First-principles data

GaAl3N4 (C2/m) was studied in r²SCAN, where its formation energy equals -1.1 eV per atom.
Within HSE, orthorhombic CaPd2AsP3 (Imm2) (remark: doubtful: the cell and its end members may not have kept one structure) is found to have a mixing enthalpy with respect to I4/mmm CaPd2P4 and I4/mmm CaPd2As4 of 17.23 meV atom⁻¹.
tetragonal Ba4Se3Te (I4/mmm) (+1% [110] uniaxial strain, lateral dimensions fixed) was studied in GGA-PBEsol, where its lowest q = 0 optical phonon frequency ν_opt (minus sign if imaginary) equals 46.67 1/cm, its average high-frequency dielectric constant equals 5.671 and its directionally averaged long-wavelength refractive index equals 2.381.
tetragonal Na2GeN2 (I4/mmm) was studied in HISS+SOC, where its calculated Eg equals 2.0 eV.
Within r²SCAN, orthorhombic Li2BaGeSe2S2 (Fmm2) is found to have an electron effective mass of 0.43 m0.
Within SevenNet-0 (machine-learned potential), Hf3TaN3 (R3m) is found to have an elastic stiffness constant C44 of 56.48 GPa, a polycrystalline Poisson's ratio ν (Hill average) of 0.378, a vL (polycrystal) of 4.453 km s⁻¹, a transverse elastic wave velocity in the polycrystal of 1.973 km s⁻¹ and a θD from the mean sound velocity of 281.3 K.
orthorhombic TiMoPtNi intermetallic (Pmmm) was studied in GGA-PBEsol, where its polycrystalline Poisson's ratio ν (Hill average) equals 0.307, its vL (polycrystal) equals 5.610 km s⁻¹, its transverse elastic wave velocity in the polycrystal equals 2.959 km s⁻¹ and its θD from the mean sound velocity equals 410.7 K.
TaMoSi2As2 (P4mm) was studied in HISS, where its electronic density of states near the Fermi level (within about 0.2 eV) equals 0.200 states/eV per atom.
Within GGA-PBEsol, trigonal CsHgInCl6 (cesium mercury indium chloride) (P312) is found to have an electron effective mass of 0.64 m0.
tetragonal CaTiPt2Al intermetallic (I-4m2) was studied in SCAN, where its calculated Eg equals 0.0 eV.
B4Al3NP6 (R3m) was studied in GGA-PBEsol, where its lowest q = 0 optical phonon frequency ν_opt (minus sign if imaginary) equals 60.73 1/cm.
Within GFN1-xTB (tight binding), zinc-blende BeSe (F-43m) (-0.5% (001) biaxial strain) is found to have a volume per atom of 17 Å³/atom.
Within r²SCAN+SOC, tetragonal Zr8AlGa intermetallic (P4/m) is found to have a formation energy of -0.2 eV per atom.
trigonal ZrPd2O6 (zirconium palladium oxide) (P-31m) (+1% [1-100] uniaxial strain, lateral dimensions fixed) was studied in mBJ, where its calculated Eg equals 2.1 eV.
ZrTiFe4 (F-43m) was studied in GGA-PBEsol (remark: doubtful), where its net magnetization equals 0.9 μB/atom.
When SiO2 (P3221) is measured, the band gap is 8.9 eV (α-quartz). α-quartz SiO2 (P3221) was studied in DD-PBE0, where its calculated Eg equals 10.0 eV.